Calculated properties

## bare Mo(110) slab, surface Mo atom (bonded to 10 Mo, and to C of the adsorbate; level with the adsorbate-free surface's top heavy atom; one of 2 alike) beside intact adsorbed thiophene, coverage 0.89 × 10¹⁴ cm⁻²
PBEsol ΔSCF on r2SCAN+rVV10 geometries results
remark: its lab check passed, but had no case like this; at best metastable, as a reacted form is lower
binding energy of the Mo 3d5/2 photoemission line (zero at the Fermi level, calibrated using one measured line): 227.73 eV
Mo 3d5/2 binding energy shift relative to the substrate peak: -0.17 eV